DFT results

According to DFT-r2SCAN, a Co2Ni7(10-10) slab (P-31m, #162) (outermost layer 3 Ni, subsurface CoNi2 and, on the other side, outermost layer CoNi2, subsurface CoNi2) has an avg. surface energy γ_s of 2.56 J/m2 and a directionally averaged mean tensile surface stress f of 1.8 N/m.